Calculated properties

We ran r²SCAN on an In atom (bonded to 6 O; to 5 O without the defect; 3.58 Å from the defect) at an O vacancy holding two H (charge 0; as two H on metals; the missing O was bonded to 3 In and 1 Zn; nearest metals In at 1.7 Å, Zn at 2.3 Å, In at 2.4 Å, In at 2.7 Å and In at 3.6 Å) in amorphous In-Zn oxide (In:Zn = 1:3) (remark: such values missed their lab check, which had only other elements; a learned potential made the glass; the sign means little, as η is near 1) and found that its C_Q (e²qQ/h) of ¹¹⁵In is 227 MHz and its electric field gradient asymmetry parameter is 0.99.
When an O atom (bonded to 1 In and 2 Ga; 2.81 Å from the defect) at interstitial H (charge -1; as a hydroxyl; nearest metals In at 2.6 Å, Ga at 2.7 Å, In at 2.8 Å, Ga at 2.8 Å and In at 2.8 Å) in amorphous indium gallium zinc oxide with an atomic ratio of In:Ga:Zn = 2:2:1 is calculated with r²SCAN (remark: not checked against measurements; a learned potential made the glass; metals trap two of the electrons, and in HSE06 such forms are almost never as stable as charge +1; includes a lasting rearrangement of the glass; without the cell's charged background, about 0.2 eV higher per unit of positive charge; with the core hole its sign may differ), the initial-state ΔBE(O 1s) vs. the O mean in the defect-free film is 0.36 eV and the initial-state ΔBE(O 1s) vs. the same atom without the defect is -0.34 eV.
We ran DD-PBE0 on HSE06 geometries on a defect pair of magnesium on the hafnium site and zirconium on the hafnium site (Mg_Hf–Zr_Hf) in monoclinic hafnium dioxide [P2₁/c] (charge -1, spin 1/2, about C1 symmetry, nucleus: Zr with 7 O at 1.97 to 2.32 Å, part of the defect, 4.33 Å from the atom with the most spin) (remark: this charge is never the stable one; the isotropic part is numerically unsure by about 3 MHz; the isotropic part lacks core polarization) and found that its ⁹¹Zr Fermi contact term A_iso is -0.60 MHz.
When subsurface S interstitial in W(100) (1.2 S atoms/nm², most stable site 2.15 to 4.3 Å deep) is calculated with BEEF-vdW on rescaled rev-vdW-DF2 geometries (remark: the same calculation in rev-vdW-DF2 missed its lab check on pure metals; a host atom moved far off its site), the sulfur absorption energy from H₂S gas with release of H₂ gas (positive = endothermic) is 3.15 eV and the energy with respect to surface-adsorbed S is 6.13 eV.
When an N atom (bonded to 1 H at 1.01 Å and 3 Ga at 1.95 to 1.97 Å; bonded to the added H; 6.2 Å into the GaN from the interface at the N face (000-1) of GaN) at interstitial H (charge +1; 5.2 Å into the GaN from the interface at the N face (000-1) of GaN) in a stack of GaN with Si₃N₄ films on its polar faces is calculated with r2SCAN ΔSCF on HSE06 geometries (remark: atoms' shifts narrowly missed their lab check; one small model of the interface), the N 1s BE shift vs. the same atom without the defect is 1.29 eV.
When an In atom (bonded to 6 O; 3.69 Å from the defect) at an O vacancy with one H 3.1 Å away (charge -1; as H on metal; the missing O was bonded to 4 In; the metals nearest to the vacant site are In at 1.7 Å, In at 1.9 Å, In at 2.2 Å, In at 3.1 Å and In at 3.7 Å) in amorphous indium gallium zinc oxide with an atomic ratio of In:Ga:Zn = 10:1:1 is calculated with r²SCAN (remark: such values missed their lab check, which had only other elements; a learned potential made the glass; it may ionize in a larger cell; metals trap two of the electrons, and in HSE06 such forms are almost never as stable as charge +1), the C_Q (e²qQ/h) of ¹¹⁵In is 78 MHz and the electric field gradient asymmetry parameter is 0.49.
When an O atom (neighbours Zn at 2.18 Å (which has 5 O), In at 2.18 Å (5 O), In at 2.19 Å (6 O), In at 2.41 Å (5 O); 3.36 Å from the defect) at an O vacancy with one H 2.8 Å away (charge -1; as H on metal; the missing O was bonded to 3 In and 1 Ga; the metals nearest to the vacant site are Ga at 1.4 Å, In at 2.0 Å, In at 2.5 Å, In at 3.6 Å and Ga at 3.9 Å) in amorphous indium gallium zinc oxide with an atomic ratio of In:Ga:Zn = 3:1:1 is calculated with LAK on r2SCAN geometries (remark: such values missed their lab check; a learned potential made the glass; metals trap two of the electrons, and in HSE06 such forms are almost never as stable as charge +1), the nuclear quadrupole coupling constant C_Q of ¹⁷O is -2.68 MHz and the electric field gradient asymmetry parameter is 0.14.
We ran r²SCAN on S diffusion along the coincidence interface of Cu(111) with Al-terminated α-Al2O3(0001) (matched at 13:4 surface cells, rotated by 13.9°, Al2O3 strained by -4.2% and -4.2%) (remark: this method missed its lab check; an idealized interface; metastable, as the host can rebuild around the defect; the cell's two interfaces act on each other across the thin layer) and found that its E_seg relative to the most stable bulk Cu site (negative = bound) is -1.33 eV.
We ran rev-vdW-DF2 on the reaction SiH2I2* → SiH2I* + I* on Si-terminated PtSi(011) (axes b < a < c) precovered with 4.4 PF3 per nm² (1.58 nm² cell) (remark: this method missed its lab check on clean surfaces' barriers; the layer has a lower arrangement that the search missed; the surface itself rearranges; the layer rearranges into a higher form than its reference, and a lower one may exist; the search may have missed a lower arrangement of the layer; any barrier to entering the layer is left out) and found that its apparent activation energy relative to the gas-phase reactant is 0.13 eV.
We ran rev-vdW-DF2 on the reaction Ru(chd)(CO)3* → Ru(cyclo[CH2CHCHCHCHCH])(CO)3* + H* on Ru(0001) precovered with 3.8 CO per nm² (1.59 nm² cell, chd: 1,3-cyclohexadiene) (remark: this method missed its lab check on clean surfaces' barriers; it binds differently on the clean surface) and found that its difference in gas-referenced transition-state energy between the covered and clean surfaces (covered − clean) is 0.49 eV.
We ran r²SCAN on a defect pair of beryllium on the gallium site and carbon on the oxygen site (Be_Ga–C_O) in monoclinic gallia (charge +1, at a 4-fold site of Ga, 4-fold site of Ga and a 3-fold site of O, C1 symmetry, local vibrational mode: the 3rd highest of 3, shared by the defect's Be and C) (remark: its lab check passed, but had no case like this) and found that its harmonic vibrational frequency shift on substituting ¹³C for the defect's ¹²C is -8.1 cm^-1 and its change in harmonic vibrational frequency on ¹⁸O labelling of one ¹⁶O lying 1.55 Å from the Be of the defect is -6.7 cm^-1.
We ran PBEsol on Zn-substituted polar orthorhombic Hf₀.₅Zr₀.₅O₂ with Zn on 3.12% of cation sites and 1.56% of the O sites vacant to compensate it ((001) film at +2% biaxial strain, one quasi-random Zr16Hf15ZnO63 cell, uniform polarization reversal with oxygen crossing the cation planes, through Pbcm) (remark: not checked against measurements) and found that its energy barrier for polarization reversal is 150.2 meV per formula unit, its end-point energy difference of the switching path (final minus initial) at fixed dopant arrangement is 0.5 meV per formula unit and its spontaneous polarization Ps (half the switched charge along c) is 69.2 μC/cm2.
We ran rev-vdW-DF2//r2SCAN+rVV10 on the reaction Ge* + 2 BCl3(g) → [2 B in Ge's place, with 2 Cl adsorbed]* + GeCl4(g) at a top Ge atom (originally bonded to 5 O) on bare rutile GeO2(110) (1.43 nm² cell) (remark: not checked against measurements; sensitive to the slab's thickness) and found that its reaction energy ΔE of the surface conversion is -2.80 eV.
We ran RPBE on rescaled PBEsol geometries on a kink in the A step (close-packed, with a square microfacet) on the (111) surface of platinum (Pt) [Fm3̄m] (unreconstructed, from the vicinal (15 13 23) surface with kinks 12.5 Å apart and terraces 9.1 Å wide) (remark: the same calculation in r2SCAN+rVV10 missed its lab check) and found that its average thermal kink spacing estimated at 25 °C for non-interacting kinks is 24 nm, its average thermal kink spacing estimated at 200 °C for non-interacting kinks is 3.8 nm and its average thermal kink spacing estimated at 400 °C for non-interacting kinks is 1.6 nm.
We ran r²SCAN on Ce-doped wurtzite Zn₀.₆₇Mg₀.₃₃O with Ce on 2.08% of cation sites and charge-compensating vacancies on 2.08% of cation sites (stress-free, one quasi-random Zn30Mg16CeO48 cell, uniform polarization reversal through the layered hexagonal structure) (remark: the same calculation in r2SCAN+rVV10 missed its lab check; probably an upper bound; real films switch at far lower fields) and found that its intrinsic coercive field for forward switching, from the steepest slope of the energy path is 14.5 MV/cm and its intrinsic coercive field from the maximum slope of the switching path, backward is 12.2 MV/cm.
When gaseous C2F5Br (name: bromopentafluoroethane) is calculated with binary-encounter-Bethe (BEB) theory on G0W0 levels//ωB97X-D3(BJ) (remark: not checked against measurements), the total electron impact ionisation cross-section at 100 eV is 12.1 Å², the total electron impact ionisation cross-section at 200 eV is 10.7 Å², the total electron impact ionisation cross-section at 500 eV is 6.94 Å² and the total electron impact ionisation cross-section at 1000 eV is 4.38 Å².
When the fifth intermediate in the aqueous cleavage of the Si-N bond of Si(CH3)(NH2)2-NHSiH3 (a cluster model of SiCN) by two HF (3 further explicit waters, etchant at 1 mol/L, its parts already together, associative path; at this point: adduct) is calculated with B3LYP-D4/C-PCM, the Si–N distance to the leaving group is 2.088 Å.
We ran r2SCAN ΔSCF on r2SCAN+rVV10 geometries on a C atom (bonded to 3 H and N; one of 6 alike) of intact adsorbed HfCp(NMe2)3 on pristine Al(111) (coverage 0.91 per nm²) (remark: not checked against measurements; the hole is probably overscreened in this small cell; a charge-transfer final state, so the main line may lie higher) and found that its chemical shift ΔEb of the C 1s core level, vacuum-referenced by adding the adsorbate-free surface's work function, relative to C bound to 3 H and N in an isolated HfCp(NMe2)3 molecule is 0.51 eV and its final-state (screening) part of the C 1s shift (relative to C bonded to 3 H and N in gaseous HfCp(NMe2)3, after adding the adsorbate-free surface's work function) is -1.04 eV.
We ran r2SCAN on r2SCAN+rVV10 geometries on Hf in place of Zn at the 180° domain wall on (21-30) in wurtzite ZnO (an IDB* with a kink every 2½ cells, whose step moves those kinks, charge +2, one defect per 89 Å² of wall) (remark: not checked against measurements; uncorrected for its images' field, which can attract the wall) and found that its easier-direction activation barrier for a domain-wall step across the defect is 0.099 eV, its domain-wall step barrier through the defect, harder direction is 0.101 eV, its overall migration barrier of the domain wall past the defect in the easier direction is 0.776 eV and its Ea for domain-wall motion past the defect (overall, hard direction) is 0.776 eV.
When titanium on the tungsten site (Ti_W) in 2H-tungsten disulphide [P6₃/mmc] (net spin 0 μB at charge 0 and 1 μB at charge -1) is calculated with DD-r2SCAN (remark: such values missed their lab check), the vertical emission energy for radiative capture of an electron by the defect in charge state 0 is 1.30 eV, the vertical optical transition energy for electron ionization at q = -1 is 1.31 eV, the Eem^vert (h⁺ capture, initial q = -1) is 0.19 eV and the Franck-Condon photoionization energy for hole release from charge 0 is 0.21 eV.
We ran PBEsol on diffusion of the interstitial H along the coincidence interface of NiAl(110) with Ta-terminated WC-type TaN(0001) (matched at 13:20 surface cells, rotated by 16.1°, TaN strained by 1.5% and -0.6%) (remark: the same calculation in r2SCAN missed its lab check; an idealized interface) and found that its diffusion barrier along [001] is 0.61 eV, its diffusion barrier along [11̄0] is 0.61 eV, its excess migration barrier over bulk for the easiest direction is 0.05 eV and its migration barrier in the easiest direction minus the bulk's, plus the segregation energy is -0.77 eV.
When an O atom (bonded to 4 Zn; 1.84 Å from the defect) at interstitial H (charge +1; as a hydroxyl; nearest metals Zn at 2.4 Å, Zn at 2.4 Å, Zn at 2.5 Å, Zn at 2.5 Å and Zn at 2.7 Å) in amorphous Ga-Zn oxide (Ga:Zn = 1:5) is calculated with LAK on r2SCAN geometries (remark: such values missed their lab check; a learned potential made the glass), the nuclear quadrupole coupling constant C_Q of ¹⁷O is 2.40 MHz.
We ran HSE06 on the oxygen self-interstitial (Oᵢ) in A-type lanthanum(III) oxide (net spin 1 μB at charge +1 and 0 μB at charge 0) (remark: one charge is never the lowest (negative U); such values missed their lab check) and found that its effective harmonic phonon energy of the q = +1 potential energy curve in the +1/0 configuration coordinate diagram is 22 meV, its ΔE_rel at q = 0, initial geometry q = +1 is 1.28 eV, its S (q = 0, from the q = +1 geometry) is 43, its effective harmonic phonon energy of the q = 0 potential energy curve in the +1/0 configuration coordinate diagram is 26 meV and its full width at half maximum of the emission band at 0 K for electron capture at charge +1 is 0.49 eV.
We ran PBE0-D3(BJ)/SMD//B3LYP-D4 on the SiF₂-Si bond along an edge of a ten-atom silicon cage with H caps, as on Si(100), under aqueous H₂O₂/NH₃ oxidation (3 further explicit waters, etchant at 1 mol/L, its parts already together, an alternative to the lowest path found, multistep oxidation) (remark: this method missed its lab check) and found that its Gibbs free energy barrier at 25 °C (largest rise from the reactants or any preceding minimum) is 42.1 kJ mol⁻¹.